Simulation summary

r²SCAN predicts that the tetragonal NiCu<sub>4</sub> (110) surface (space group I4/m) (7.9 Å film) has a WF of 4.4 eV.
HSE predicts that Pb<sub>Ga</sub> in hexagonal Ti<sub>4</sub>GaGeN<sub>2</sub> (space group P-6m2) (1 in 4) (remark: doubtful) has a ΔE<sub>sub</sub> of 1.4 eV.